First-principles data

r²SCAN gives RbLiRhF6 (No. 149) (remark: doubtful) a conduction-band effective mass of 7.31 m₀.
GGA-PBEsol predicts that FrAgSnCl6 (No. 149) has a conduction-band effective mass of 0.92 m₀.
GGA-PBEsol predicts that ordered AlP0.5As0.5 (No. 11) has a conduction-band effective mass of 0.19 m₀.
WC gives SrMgZn2F8 (No. 65) a conduction-band effective mass of 0.50 m₀.
r²SCAN gives ScAl5N6 (No. 157) a conduction-band effective mass of 1.05 m₀.
r2SCAN+D3(BJ) predicts that thortveitite-type Cd2V2O7 has a conduction-band effective mass of 1.53 m₀.
N12 gives ordered Cd0.6Zn0.4S0.6Te0.4 (No. 119) a conduction-band effective mass of 0.10 m₀.
GGA-PBEsol gives Ba2MnB2O6 (No. 12) (remark: not the ground state; doubtful: two programs disagree under PBEsol) a conduction-band effective mass of 1.95 m₀.